Calculated properties

According to r²SCAN, BaPdCr2O8 (P-3) has a shear elastic modulus of 25.5 GPa, a modulus of elasticity of 59.1 GPa, a Poisson coefficient of 0.16, a mass density of 4.42 g/cm^3, an inverse volume compressibility of 26.5 GPa and a universal elastic anisotropy index of 1.2.